Simulation summary

Compound  Case  Theory  Remark  Common logarithm of the forward rate coefficient in s⁻¹, with zero-point correction, at 125 °C  Common logarithm of the forward rate coefficient in s⁻¹, with zero-point correction, at 400 °C  log10 of the reverse-reaction rate per second with zero-point vibrational energy correction, 125 °C  log10 of the reverse-reaction rate per second with zero-point vibrational energy correction, 400 °C
a C dangling bond (backed by three Si) near the interface of SiO2 on the polar faces of 4H-SiC  0.8 Å into the 4H-SiC from interface 2, the C face, (000-1), of 4H-SiC against SiO2, total charge 0, reaction: C• + HF → C-F + H  LC-ωPBE + transition-state theory with a kT/h prefactor  one path at one site in one model; not checked against measurements  -20.3  -6.5  -4.3  2.9
Si-O• defect near the SiO₂/Si(001) interface in interface model 2  3.4 Å into the amorphous SiO2 from interface 2, total charge 0, reaction: O-H + H′2 → O-H′ + HH′  RPBE + transition-state theory with a kT/h prefactor  one path at one site in one model; the same calculation in HSE06 missed its lab check  -16.9  -4.5  -17.4  -4.8